r2SCAN+rVV10 run on ZrO2 (polar orthorhombic, No. 29) doped with La and Ta on 6.25% and 6.25% of the cation sites respectively, unstressed, one Zr28La2Ta2O64 SQS, uniform polarization inversion, polar → tetragonal → reversed polar (remark: this method missed its lab check; probably an upper bound; real films switch at far lower fields) finished: intrinsic coercive field from the maximum slope of the switching path, forward = 9.3 MV/cm, Ec,int from the path's maximum slope, backward direction = 7.7 MV/cm
LDA run on O-deficient orthorhombic Pca2_1 HfO2 with uncompensated vacancies on 1.56% of the O sites, (001) film at -2% biaxial strain, Hf32O63 cell, uniform polarization reversal with the polar and spacer layers swapping roles (remark: the same calculation in r2SCAN+rVV10 missed its lab check; real films switch at far lower fields) finished: intrinsic coercive field from the maximum slope of the switching path, forward = 19.5 MV/cm, Ec,int from the path's maximum slope, backward direction = 18.0 MV/cm
LDA run on polar Pca2₁ phase of ZrO2 with 6.25 cat.% Si, Zr30Si2O64 SQS (one configuration), (001) film strained biaxially by -1%, collective polarization reversal, anions crossing the cation planes, Pbcm-mediated (remark: the same calculation in r2SCAN+rVV10 missed its lab check; real films switch at far lower fields) finished: intrinsic coercive field from the maximum slope of the switching path, forward = 21.8 MV/cm, Ec,int from the path's maximum slope, backward direction = 19.2 MV/cm
r2SCAN+rVV10 run on (Zn, Si)-codoped w-Al0.75Sc0.25N with Zn on 8.33% and Si on 8.33% of cation sites, stress-free, one Al28Sc12Si4Zn4N48 SQS, homogeneous ferroelectric reversal along the path through the layered-hexagonal nonpolar reference (remark: this method missed its lab check; real films switch at far lower fields) finished: intrinsic coercive field from the maximum slope of the switching path, forward = 19.3 MV/cm, Ec,int from the path's maximum slope, backward direction = 19.3 MV/cm
r2SCAN run on w-AlN:La with La at 8.33% of cation sites, filling adjacent (0001) cation layers successively, no applied stress, Al44La4N48 supercell, polarization reversed uniformly by way of the layered hexagonal phase (remark: the same calculation in r2SCAN+rVV10 missed its lab check; real films switch at far lower fields) finished: intrinsic coercive field from the maximum slope of the switching path, forward = 34.5 MV/cm, Ec,int from the path's maximum slope, backward direction = 34.5 MV/cm
r2SCAN+rVV10 run on HfO2 (Pca2₁), (101) film, biaxial strain ε = +2%, uniform switching, spacer layer becoming polar and polar layer becoming spacer (remark: this method missed its lab check; another path to the same state is lower; real films switch at far lower fields) finished: intrinsic coercive field from the maximum slope of the switching path, forward = 16.5 MV/cm, Ec,int from the path's maximum slope, backward direction = 16.5 MV/cm
r2SCAN run on polar Pca2₁ phase of HfO2 with 25 cat.% Zr, zero external stress, single Hf24Zr8O64 SQS cell, concerted ferroelectric switching by O migration across the cation layers via Pbcm (remark: the same calculation in r2SCAN+rVV10 missed its lab check; real films switch at far lower fields) finished: intrinsic coercive field from the maximum slope of the switching path, forward = 17.3 MV/cm, Ec,int from the path's maximum slope, backward direction = 17.3 MV/cm
LDA run on wurtzite AlN, (0001) film at +3% biaxial strain, uniform polarization reversal through the layered hexagonal structure (remark: the same calculation in r2SCAN+rVV10 missed its lab check; real films switch at far lower fields) finished: intrinsic coercive field from the maximum slope of the switching path, forward = 22.2 MV/cm, Ec,int from the path's maximum slope, backward direction = 22.1 MV/cm
LDA run on gadolinium-doped wurtzite Al0.83Sc0.17N (12.5% of cation sites), stress-free, one Al34Sc8Gd6N48 SQS, homogeneous ferroelectric reversal along the path through the layered-hexagonal nonpolar reference (remark: the same calculation in r2SCAN+rVV10 missed its lab check; real films switch at far lower fields) finished: intrinsic coercive field from the maximum slope of the switching path, forward = 15.2 MV/cm, Ec,int from the path's maximum slope, backward direction = 17.3 MV/cm
LDA run on Hf0.5Zr0.5O2 (polar orthorhombic, No. 29) doped with La and Ta on 12.5% and 12.5% of the cation sites respectively, zero external stress, single Hf12Zr12La4Ta4O64 SQS cell, concerted ferroelectric switching by O migration across the cation layers via Pbcm (remark: the same calculation in r2SCAN+rVV10 missed its lab check; the polar phase is strongly distorted; real films switch at far lower fields) finished: intrinsic coercive field from the maximum slope of the switching path, forward = 12.8 MV/cm, Ec,int from the path's maximum slope, backward direction = 16.4 MV/cm
r2SCAN+rVV10 run on polar orthorhombic (Pca21) Hf0.5Zr0.5O2 with Ga on 6.25% of the cation sites and compensating vacancies on 1.56% of the O sites, biaxially strained (+2%) (111) film, single Hf15Zr15Ga2O63 SQS, coherent polarization reversal by exchange of the polar and nonpolar spacer layers (remark: this method missed its lab check; probably an upper bound; real films switch at far lower fields) finished: intrinsic coercive field from the maximum slope of the switching path, forward = 8.5 MV/cm, Ec,int from the path's maximum slope, backward direction = 2.4 MV/cm
r2SCAN+rVV10 run on polar orthorhombic (Pca21) ZrO2 with Sb on 12.5% of the cation sites and compensating vacancies on 3.12% of the O sites, mechanically free, single SQS configuration Zr28Sb4O62, uniform polarization flip, spacer layers turn polar and polar layers turn into spacers (remark: this method missed its lab check; real films switch at far lower fields) finished: intrinsic coercive field from the maximum slope of the switching path, forward = 8.5 MV/cm, Ec,int from the path's maximum slope, backward direction = 3.6 MV/cm
r2SCAN run on polar orthorhombic (Pca21) HfO2 with Ca on 3.12% of the cation sites and compensating vacancies on 1.56% of the O sites, mechanically free, single SQS configuration Hf31CaO63, uniform polarization flip, spacer layers turn polar and polar layers turn into spacers (remark: the same calculation in r2SCAN+rVV10 missed its lab check; another path to the same state is lower; real films switch at far lower fields) finished: intrinsic coercive field from the maximum slope of the switching path, forward = 15.1 MV/cm, Ec,int from the path's maximum slope, backward direction = 12.9 MV/cm
r2SCAN+rVV10 run on wurtzite AlN with Zn on 25% of the cation sites and V on 12.5% of the cation sites, stress-free, one quasi-random Al30Zn12V6N48 cell, uniform polarization reversal through the layered hexagonal structure (remark: this method missed its lab check; real films switch at far lower fields) finished: intrinsic coercive field from the maximum slope of the switching path, forward = 22.8 MV/cm, Ec,int from the path's maximum slope, backward direction = 22.9 MV/cm
r2SCAN run on wurtzite GaN with Mg on 16.7% of the cation sites and Zr on 16.7% of the cation sites, stress-free, one quasi-random Ga32Mg8Zr8N48 cell, uniform polarization reversal through the layered hexagonal structure (remark: the same calculation in r2SCAN+rVV10 missed its lab check; real films switch at far lower fields) finished: intrinsic coercive field from the maximum slope of the switching path, forward = 22.4 MV/cm, Ec,int from the path's maximum slope, backward direction = 23.2 MV/cm
r2SCAN+rVV10 run on ZrO2 (Pca2₁), (001) film at +2% in-plane biaxial strain, single-domain switching via the tetragonal structure (remark: this method missed its lab check; real films switch at far lower fields) finished: intrinsic coercive field from the maximum slope of the switching path, forward = 9.8 MV/cm, Ec,int from the path's maximum slope, backward direction = 9.8 MV/cm
LDA run on wurtzite Al0.67Sc0.33N with Mg on 6.25% of the cation sites and compensating vacancies on 2.08% of the N sites, stress-free, one Al29Sc16Mg3N47 SQS, homogeneous ferroelectric reversal along the path through the layered-hexagonal nonpolar reference (remark: the same calculation in r2SCAN+rVV10 missed its lab check; real films switch at far lower fields) finished: intrinsic coercive field from the maximum slope of the switching path, forward = 6.7 MV/cm, Ec,int from the path's maximum slope, backward direction = 5.7 MV/cm
PBEsol run on polar orthorhombic Hf0.5Zr0.5O2 whose cation sites are 6.25% Y and 6.25% Gd, with 3.12% of the O sites vacant to compensate, zero external stress, single Hf14Zr14Y2Gd2O62 SQS cell, concerted ferroelectric switching by O migration across the cation layers via Pbcm (remark: the same calculation in r2SCAN+rVV10 missed its lab check; real films switch at far lower fields) finished: intrinsic coercive field from the maximum slope of the switching path, forward = 22.1 MV/cm, Ec,int from the path's maximum slope, backward direction = 26.9 MV/cm
LDA run on polar orthorhombic (Pca21) Hf0.5Zr0.5O2 with Al on 6.25% of the cation sites, Ce on 3.12% of the cation sites and compensating vacancies on 1.56% of the O sites, stress-free, one quasi-random Zr15Hf14Al2CeO63 cell, uniform polarization reversal through the tetragonal structure (remark: the same calculation in r2SCAN+rVV10 missed its lab check; the tetragonal structure is distorted; real films switch at far lower fields) finished: intrinsic coercive field from the maximum slope of the switching path, forward = 16.8 MV/cm, Ec,int from the path's maximum slope, backward direction = 17.3 MV/cm
PBEsol run on polar orthorhombic (Pca21) Hf0.5Zr0.5O2 with Pb on 6.25% of the cation sites and compensating vacancies on 3.12% of the O sites, mechanically free, single SQS configuration Hf15Zr15Pb2O62, uniform polarization flip, spacer layers turn polar and polar layers turn into spacers (remark: the same calculation in r2SCAN+rVV10 missed its lab check; real films switch at far lower fields) finished: intrinsic coercive field from the maximum slope of the switching path, forward = 10.5 MV/cm, Ec,int from the path's maximum slope, backward direction = 3.2 MV/cm
r2SCAN+rVV10 run on polar orthorhombic (Pca21) Hf0.5Zr0.5O2 with Sc on 6.25% of the cation sites and compensating vacancies on 1.56% of the O sites, biaxially strained (+2%) (111) film, single Hf15Zr15Sc2O63 SQS, coherent polarization reversal through the tetragonal structure (remark: this method missed its lab check; real films switch at far lower fields) finished: intrinsic coercive field from the maximum slope of the switching path, forward = 8.3 MV/cm, Ec,int from the path's maximum slope, backward direction = 8.3 MV/cm
r2SCAN run on polar orthorhombic (Pca21) ZrO2 with Ga on 6.25% of the cation sites and compensating vacancies on 1.56% of the O sites, stress-free, one quasi-random Zr30Ga2O63 cell, uniform polarization reversal with oxygen crossing the cation planes, through Pbcm (remark: the same calculation in r2SCAN+rVV10 missed its lab check; real films switch at far lower fields) finished: intrinsic coercive field from the maximum slope of the switching path, forward = 15.4 MV/cm, Ec,int from the path's maximum slope, backward direction = 13.2 MV/cm
PBEsol run on polar orthorhombic (Pca21) ZrO2 with Ge on 12.5% of the cation sites, with the dopants clustered on neighbouring sites, stress-free, Zr28Ge4O64 cell, uniform polarization reversal with the polar and spacer layers swapping roles (remark: the same calculation in r2SCAN+rVV10 missed its lab check; real films switch at far lower fields) finished: intrinsic coercive field from the maximum slope of the switching path, forward = 5.9 MV/cm, Ec,int from the path's maximum slope, backward direction = 3.3 MV/cm
PBEsol run on ZrO2 (polar orthorhombic, No. 29) doped with Ta on 3.12% of cation sites and N on 1.56% of anion sites, zero external stress, single Zr31TaO63N SQS cell, concerted ferroelectric switching by O migration across the cation layers via Pbcm (remark: the same calculation in r2SCAN+rVV10 missed its lab check; real films switch at far lower fields) finished: intrinsic coercive field from the maximum slope of the switching path, forward = 14.7 MV/cm, Ec,int from the path's maximum slope, backward direction = 14.6 MV/cm